Computed values

formula, space group, functional, result
tetragonal Sr₂FeCrAsO₃, "P4/nmm, #129", r2SCAN meta-GGA, "electrons per atom (filled shells, Fe 3d) 6.7; band centre from the valence band top (filled shells, Fe 3d) -2.97 eV; electrons per atom (filled shells, Cr 3d) 4.2; band centre from the valence band top (filled shells, Cr 3d) -2.87 eV; electrons per atom (filled shells, As 4s) 1.7; band centre from the valence band top (filled shells, As 4s) -11.48 eV"
orthorhombic barium strontium calcium sulfide BaSrCa₂S₄, "Imma, #74", r²SCAN+rVV10, quadrupole coupling size (Sr) 12.5 MHz; highest NQR line (Sr) 2.04 MHz
monoclinic Cs₃Al₂Bi₃ intermetallic, "P2₁/m, #11", r²SCAN+rVV10, "band centre from the valence band top (filled shells, Bi 6p) -1.57 eV"
hexagonal SrCo₂Ga intermetallic, "P6₃/mmc, #194", r2SCAN meta-GGA, elastic constant (C11) 192 GPa; elastic constant (C12) 77.8 GPa; elastic constant (C13) 9.8 GPa; elastic constant (C33) 122 GPa; elastic constant (C44) 7.7 GPa